Sn2HgBi2 (P4/mbm) by vdW-DF-cx => DOS within ~0.2 eV of EF 0.483 states/eV per atom
LaAg3Zn2 (P63/mmc) by PET-OMAD-S (machine-learned potential) (remark: without LO-TO splitting) => highest-frequency Γ mode without LO–TO splitting 165 cm-1
MgAlGaGeN4 (Ima2) by PET-OMAD-S (machine-learned potential) => volume 11.4 Å³/atom
Sr2Pd (Pnma), (001) surface, 4.8 Å film by hybrid DFT (HSE06) (remark: doubtful: it includes the strain energy of another functional's geometry) => γ_surf 0.24 J/m2
Na2MgSnSe4(100) (I-4), thickness t = 6.9 Å by DFT-PBEsol => E_vac − E_CBM 3.93 eV
Mn2Rh6B(111) (Fm-3m), thickness t = 17.9 Å by PBEsol+DMFT => maximum long-time d-shell magnetic moment in the paramagnetic phase 4.157 μB, largest instantaneous d-shell magnetic moment 4.234 μB
ScRhPtZn (F-43m) by DFT (r2SCAN) => DOS within ~0.2 eV of EF 0.442 states/eV per atom, mean Fermi speed 3.888 10⁵ m/s
CdHgZn2S4 (Pm), neutral vacant sulfur site (next to 1 Cd, 2 Hg and 1 Zn), 32 atoms/cell by hybrid DFT (HSE06) => average outward displacement of the defect's nearest neighbors -0.302 Å, largest displacement of a host atom 0.695 Å
LaScPt2Zn (I-4m2) by PET-OMAD-S (machine-learned potential) => lowest optical phonon frequency at Γ (imaginary shown as negative) 65.29 cm-1
MnIr5Sn6 (P-62m), near configuration by DFT (r2SCAN) => DOS within ~0.4 eV of EF 0.454 states/eV per atom, spin polarization near the Fermi level -10.38 %, net μ_spin per cell 7.535 μB, largest local spin magnetic moment μ_spin 4.001 μB, energy of the pair relative to the two isolated defects 0.281 eV
TaRuCu2(100) (I4/mmm), thickness t = 9.1 Å by DFT (r2SCAN) => DOS within ~0.2 eV of EF 0.545 states/eV per atom
ZnSe (R3m), aluminum replacing zinc (site 1 of 3), substituted fraction x = 1/12 by AM05 (remark: doubtful: it includes the strain energy of another functional's geometry) => substitution energy 1.18 eV
AuAg6Zn2, slab cut parallel to the (110) plane, roughly 11 angstroms thick, using the ordered phase's crystallographic axes, outermost silver atoms replaced by copper by DFT (LDA) (remark: doubtful: the cells may differ in a second way, such as a distortion that only some of them made, so their differences needn't come from the stated change) => WF 4.86 eV
Ti5Ni3 (P4/mmm), Sc substituting for Ti (14-fold site), 1 in 20 by MACE-MPA-0 (machine-learned potential) => substitution energy 0.30 eV
Cu3AsS4 (P-43m), oxygen replacing sulfur, substituted fraction x = 1/16 by DFT (LDA) => DOS within ~0.4 eV of EF 0.367 states/eV per atom
ScPt7 (Fm-3m), neutral vacant platinum site (next to 10 Pt and 2 Sc), 32 atoms/cell by r²SCAN+D3(BJ) => DOS within ~0.4 eV of EF 0.868 states/eV per atom